Simulation summary

Task: estimate the DFT-HSE06 result for TiPt$_4$Al$_3$ [I4/mmm, tetragonal] (on the lattice of TiRu4Al3).
Answer: theoretical bandgap energy 0.00 eV

Q: What does AM05 give for Na$_4$BaAs$_2$ [R$\bar{3}$m, rhombohedral]?
A: The E$_{form}$ is -0.61 eV/atom.

Task: estimate the DFT (LDA) result for Mg$_2$Hg$_3$S$_4$Se [R3m, rhombohedral].
Answer: cell volume per atom 24.5 Å³/atom

Task: estimate the DFT-r2SCAN result for V3Mo3Ni2 [R32].
Answer: theoretical bandgap energy 0.00 eV

Q: What does DFT-r2SCAN give for PbMg3SeTe3 [Pmm2] (remark: doubtful: two programs disagree under PBEsol)?
A: The cell volume per atom is 35.0 Å³/atom.

Q: What does DFT-r2SCAN give for Ag3Cu2 [C2/m]?
A: The theoretical bandgap energy is 0.00 eV.

Task: estimate the rVV10 result for TiSn$_3$Se$_8$ [P2/m, monoclinic] (+3.6% uniaxial strain along [100], other dimensions held) (remark: without LO-TO splitting).
Answer: highest Γ-point phonon frequency 233 cm^-1

Q: What does PET-OMat-S+D3(BJ) (machine-learned potential) give for CaGeAs2 [I-42d]?
A: The E$_{form}$ is -0.47 eV/atom.